Simulation summary

TaMoO4 (space group I41md), (110) surface, 4.9 Å thin film | HSE | calculated band-gap energy 0.00 eV
Ir2ZnAl (space group Fm-3m), (110) surface, 8.5 Å thin film | optB88-vdW | calculated band-gap energy 0.00 eV
Hf3Ga3AlTl5 (space group F222) | r²SCAN | calculated band-gap energy 0.00 eV
Ni2CuAl4 (space group Cm) | HSE | calculated band-gap energy 0.00 eV
CuAg3Bi2O6 (space group Pc) | HSE | calculated band-gap energy 2.04 eV
NbCuSn (space group Pnma), (010) surface, 7.8 Å thin film | GGA-PBEsol | calculated band-gap energy 0.00 eV
Ba4C4BrCl (space group C2) | SCAN | calculated band-gap energy 0.00 eV
ZnTeMoO6 (space group P21212), nanosheet, 2 layers thick | TM | calculated band-gap energy 3.13 eV
Cd2Hg3S2Te3 (space group Cm) | PBE0-1/3 | calculated band-gap energy 0.54 eV
RbK2Nb3O9 (space group P3m1) | GGA-PBEsol | calculated band-gap energy 2.25 eV
Ti2Ge (space group I4/mcm) | HISS | calculated band-gap energy 0.00 eV
BaAuSn3 (space group I4mm) | r²SCAN | calculated band-gap energy 0.00 eV